When La3RhSe2 [I4/mmm, no. 139] is calculated with r²SCAN+rVV10, the lightness (L*) is 58, the a* coordinate in CIELAB color space is 2, the CIELAB b* is -6 and the CIELAB chroma C* is 7.